Simulation summary

Cs2GeCl4Br2 (I4/mmm) by DFT (LDA) => theoretical smallest direct gap 1.596 eV
Fe3Ni5 (R3m), (11-20) surface, 4.9 Å film by DFT-r2SCAN => specific surface energy 2.37 J/m²
triclinic Sc$_5$O$_2$ (P$\bar{1}$), neutral oxygen-site vacancy, 28-atom supercell by MS-B86bl => density of electronic states g(E) within roughly 0.4 eV on either side of the Fermi level 1.049 states/eV per atom
tetragonal SrRbSb (P4/nmm), (100) surface plane, 11.2 Å thick by DFT-r2SCAN => VBM depth below vacuum 3.07 eV
tetragonal HfAu (P4/nmm), neutral hydrogen interstitial, 32-atom supercell by TM => density of electronic states g(E) within roughly 0.4 eV on either side of the Fermi level 0.456 states/eV per atom
trigonal Pd$_2$HfO$_6$ (P$\bar{3}$1m) by DFT (LDA) => theoretical band-gap energy 1.04 eV
Cd2OS (Cm) by mBEEF => theoretical largest E$_g$ near the Fermi energy 0.764 eV, theoretical ε(lowest unoccupied) − ε(highest occupied) 0.764 eV
tetragonal Pd$_4$Cr (I4/m), (110) surface plane, 8.6 Å thick by DFT-HSE06 (remark: not the ground state) => magnetic moment per atom 0.72 μ_B/atom
rhombohedral Zr$_2$Al$_4$C$_5$ (R$\bar{3}$m), zirconium-site lanthanum, 1-in-8 replacement by MS1 => density of electronic states g(E) within roughly 0.4 eV on either side of the Fermi level 0.185 states/eV per atom
monoclinic GaFeSc$_4$ (C2/c), (001) surface plane, 10.6 Å thick by DFT-r2SCAN => WF 3.22 eV
LuTeH (P-6m2) by DFT-PBEsol => formation energy per atom -1.11 eV/atom
A15 PdV$_3$ (Pm$\bar{3}$n), vanadium-site rhenium, 1-in-24 replacement by SG4 => density of electronic states g(E) within roughly 0.4 eV on either side of the Fermi level 1.331 states/eV per atom